crystal; symmetry; system; theory; result
ScInSi2O7; C2; +1% uniaxial strain along [010]; DFT (LDA); theoretical smallest direct gap 3.549 eV
Sb2SeTe2; -; sheet; DFT (PBEsol); theoretical band gap 0.79 eV